compound; space group; theory; remark; energy relative to the composition-weighted average of Ru3Co2Al5 and Rh3Co2Al5 in their P2/m forms [meV/atom]
Al5Co2RhRu2; Pm; optB88-vdW; doubtful: it includes the strain energy of another functional's geometry; -18.10